Simulation summary

When the gas-phase dissociative ionization e⁻ + Hf(allyl)(NMe2)3 → Hf(allyl)(NMe2)2 + NMe2⁺ (rearranged) + 2 e⁻ is calculated with B2GP-PLYP-D3(BJ)//ωB97X-D3(BJ) (remark: not checked against measurements), the minimum energy thermochemically required for the reaction at 0 K is 9.38 eV.
When the gas-phase dissociative ionization e⁻ + Ti(MeCp)H3 → TiH3 + MeCp⁺ + 2 e⁻ is calculated with r²SCAN-D4//ωB97X-D3(BJ) (remark: not checked against measurements; a ground state's spin is unsure), the minimum energy thermochemically required for the reaction at 0 K is 11.80 eV.
We ran ωB97M-V//ωB97X-D3(BJ) on the gas-phase dissociative electron attachment e⁻ + W(CO)5(NMe3) → W(CO)4(NMe3)⁻ + CO (remark: not checked against measurements) and found that its minimum energy thermochemically required for the reaction at 0 K is 0.50 eV.
We ran PBE0-D3(BJ)//ωB97X-D3(BJ) on the electron-impact appearance of THF⁺ from gaseous TiCl4(thf), with neutral TiCl4 and 2 e⁻ as co-products (thf: tetrahydrofuran) (remark: not checked against measurements) and found that its minimum energy thermochemically required for the reaction at 0 K is 9.61 eV.
When the gas-phase ion-pair formation e⁻ + Hnacnac → nacnac⁺ (rearranged) + H⁻ + e⁻ (parent molecule: N,N'-dimethyl-2,4-pentanediimine (enamine), nacnac: the neutral radical of the N,N'-dimethyl-2,4-pentanediiminato ligand) is calculated with CCSD(T)//ωB97X-D3(BJ) (remark: not checked against measurements), the minimum energy thermochemically required for the reaction at 0 K is 7.62 eV.
We ran B2GP-PLYP-D3(BJ)//ωB97X-D3(BJ) on the gas-phase dissociative ionization e⁻ + Se(NEt2)(OH) → Se(NEt2) + OH⁺ + 2 e⁻ (remark: not checked against measurements) and found that its minimum energy thermochemically required for the reaction at 0 K is 15.41 eV.
We ran PBE0-D3(BJ)//ωB97X-D3(BJ) on the gas-phase dissociative electron attachment e⁻ + Sc(NH2)(NEtMe)2 → Sc(NEtMe)2 + NH2⁻ (remark: not checked against measurements) and found that its minimum energy thermochemically required for the reaction at 0 K is 3.63 eV.
We ran ωB97M-V//ωB97X-D3(BJ) on the gas-phase dissociative ionization e⁻ + MnCp(CO)2(NCMe) → MnCp(CO)(NCMe) + CO⁺ + 2 e⁻ (NCMe: acetonitrile) (remark: not checked against measurements; the double hybrid and the other functionals disagree; a ground state's spin is unsure) and found that its minimum energy thermochemically required for the reaction at 0 K is 15.64 eV.
When the gas-phase dissociative ionization e⁻ + GeHEt3 → GeHEt2 + C2H5⁺ + 2 e⁻ is calculated with CCSD(T)//ωB97X-D3(BJ) (remark: not checked against measurements), the minimum energy thermochemically required for the reaction at 0 K is 11.38 eV.
We ran r²SCAN-D4//ωB97X-D3(BJ) on the gas-phase dissociative electron attachment e⁻ + NiH(dmamp) → Ni(dmamp)⁻ + H (dmamp: 1-dimethylamino-2-methyl-2-propoxo) (remark: not checked against measurements; a ground state's spin is unsure) and found that its minimum energy thermochemically required for the reaction at 0 K is 2.51 eV.
We ran CCSD(T)//ωB97X-D3(BJ) on the gas-phase dissociative ionization e⁻ + GeH3(NHtBu) → GeH3⁺ + NHtBu + 2 e⁻ (remark: not checked against measurements) and found that its minimum energy thermochemically required for the reaction at 0 K is 11.33 eV.
When the gas-phase dissociative electron attachment e⁻ + CoCp(CO)(NCMe) → Co(CO)(NCMe)⁻ (rearranged) + Cp (NCMe: acetonitrile) is calculated with ωB97M-V//ωB97X-D3(BJ) (remark: not checked against measurements; the double hybrid and the other functionals disagree; a ground state's spin is unsure; spin-contaminated), the minimum energy thermochemically required for the reaction at 0 K is 2.19 eV.
We ran CCSD(T)//ωB97X-D3(BJ) on the gas-phase dissociative electron attachment e⁻ + LaCl2(NEtMe) → LaCl(NEtMe)⁻ + Cl (remark: not checked against measurements) and found that its minimum energy thermochemically required for the reaction at 0 K is 4.27 eV.
We ran CCSD(T)//ωB97X-D3(BJ) on the gas-phase dissociative electron attachment e⁻ + WCp(NO) → WCp + NO⁻ (remark: not checked against measurements; some of this molecule's thresholds have a large triples correction; a ground state's spin is unsure; a structure keeps a stray imaginary mode) and found that its minimum energy thermochemically required for the reaction at 0 K is 3.80 eV.
We ran CCSD(T)//ωB97X-D3(BJ) on the gas-phase dissociative electron attachment e⁻ + SnMe2(tBu) → SnMe2⁻ + tBu (remark: not checked against measurements) and found that its minimum energy thermochemically required for the reaction at 0 K is 0.60 eV.
When the gas-phase dissociative electron attachment e⁻ + Co(acac)(C2H4) → Co(C2H4)⁻ + acac (acac: acetylacetonato) is calculated with ωB97M-V//ωB97X-D3(BJ) (remark: not checked against measurements; a ground state's spin is unsure; spin-contaminated), the minimum energy thermochemically required for the reaction at 0 K is 4.30 eV.
When the gas-phase dissociative electron attachment e⁻ + SeMe(NHtBu) → SeMe⁻ + NHtBu is calculated with ωB97M-V//ωB97X-D3(BJ) (remark: not checked against measurements), the minimum energy thermochemically required for the reaction at 0 K is 0.60 eV.
We ran r²SCAN-D4//ωB97X-D3(BJ) on the gas-phase dissociative ionization e⁻ + NbF5(NCMe) → NbF4(NCMe)⁺ + F + 2 e⁻ (NCMe: acetonitrile) (remark: not checked against measurements) and found that its minimum energy thermochemically required for the reaction at 0 K is 12.12 eV.
We ran ωB97M-V//ωB97X-D3(BJ) on the gas-phase dissociative electron attachment e⁻ + Y(NH2)(NMe2)2 → Y(NH2)(NMe2)⁻ + NMe2 (remark: not checked against measurements) and found that its minimum energy thermochemically required for the reaction at 0 K is 2.86 eV.
We ran r²SCAN-D4//ωB97X-D3(BJ) on the gas-phase ion-pair formation e⁻ + Ni(OH)(dmamp) → Ni(OH)⁻ + dmamp⁺ (rearranged) + e⁻ (dmamp: 1-dimethylamino-2-methyl-2-propoxo) (remark: not checked against measurements; a ground state's spin is unsure) and found that its minimum energy thermochemically required for the reaction at 0 K is 8.31 eV.
We ran B2GP-PLYP-D3(BJ)//ωB97X-D3(BJ) on the gas-phase dissociative electron attachment e⁻ + V(vinyl)4 → V(vinyl)3 + C2H3⁻ (remark: not checked against measurements) and found that its minimum energy thermochemically required for the reaction at 0 K is 1.87 eV.
When the gas-phase dissociative ionization e⁻ + BMe2(SiMe3) → BMe(SiMe3) + CH3⁺ + 2 e⁻ is calculated with r²SCAN-D4//ωB97X-D3(BJ) (remark: not checked against measurements), the minimum energy thermochemically required for the reaction at 0 K is 14.06 eV.
When the gas-phase dissociative ionization e⁻ + SbMe2(OSiMe3) → SbMe2⁺ + OSiMe3 + 2 e⁻ is calculated with CCSD(T)//ωB97X-D3(BJ) (remark: not checked against measurements), the minimum energy thermochemically required for the reaction at 0 K is 11.33 eV.
We ran CCSD(T)//ωB97X-D3(BJ) on the gas-phase ion-pair formation e⁻ + ZrCpBr2 → ZrCpBr⁺ + Br⁻ + e⁻ (remark: not checked against measurements) and found that its minimum energy thermochemically required for the reaction at 0 K is 7.63 eV.
When the gas-phase dissociative ionization e⁻ + Zr(OMe)4(OMe2) → Zr(OMe)4⁺ + Me2O + 2 e⁻ is calculated with r²SCAN-D4//ωB97X-D3(BJ) (remark: not checked against measurements), the minimum energy thermochemically required for the reaction at 0 K is 9.11 eV.
When the gas-phase dissociative electron attachment e⁻ + Nb(O)Et3 → NbEt3⁻ (rearranged) + O is calculated with PBE0-D3(BJ)//ωB97X-D3(BJ) (remark: not checked against measurements), the minimum energy thermochemically required for the reaction at 0 K is 7.12 eV.
We ran PBE0-D3(BJ)//ωB97X-D3(BJ) on the gas-phase ion-pair formation e⁻ + NbCl4(OSiMe3) → NbCl4⁻ + OSiMe3⁺ (rearranged) + e⁻ (remark: not checked against measurements) and found that its minimum energy thermochemically required for the reaction at 0 K is 7.46 eV.
We ran B2GP-PLYP-D3(BJ)//ωB97X-D3(BJ) on the gas-phase ion-pair formation e⁻ + SiF3(hmds) → SiF2(hmds)⁺ (rearranged) + F⁻ + e⁻ (hmds: bis(trimethylsilyl)amido) (remark: not checked against measurements) and found that its minimum energy thermochemically required for the reaction at 0 K is 8.98 eV.
When the gas-phase dissociative ionization e⁻ + InMe2(NMe3) → InMe(NMe3) + CH3⁺ + 2 e⁻ is calculated with CCSD(T)//ωB97X-D3(BJ) (remark: not checked against measurements), the minimum energy thermochemically required for the reaction at 0 K is 11.09 eV.
When the gas-phase dissociative electron attachment e⁻ + BH(tBu)2 → B(tBu)2⁻ + H is calculated with r²SCAN-D4//ωB97X-D3(BJ) (remark: not checked against measurements; a ground state's spin is unsure), the minimum energy thermochemically required for the reaction at 0 K is 4.28 eV.
We ran ωB97M-V//ωB97X-D3(BJ) on the gas-phase dissociative electron attachment e⁻ + CrCpF → CrF + Cp⁻ (remark: not checked against measurements) and found that its minimum energy thermochemically required for the reaction at 0 K is 1.43 eV.
When the gas-phase dissociative electron attachment e⁻ + PhPO3H2 → Ph⁻ + PO(OH)2 (parent molecule: phenylphosphonic acid) is calculated with CCSD(T)//ωB97X-D3(BJ) (remark: not checked against measurements), the minimum energy thermochemically required for the reaction at 0 K is 3.30 eV.